Pd3InSnBi (R3) / MACE-MPA-0 (machine-learned potential) (remark: without LO-TO splitting) / highest zone-center phonon 164 cm⁻¹
Hf<sub>2</sub>V<sub>3</sub>Cr (R-3m, no. 166) / PBEsol (remark: without LO-TO splitting) / highest zone-center phonon 299 cm⁻¹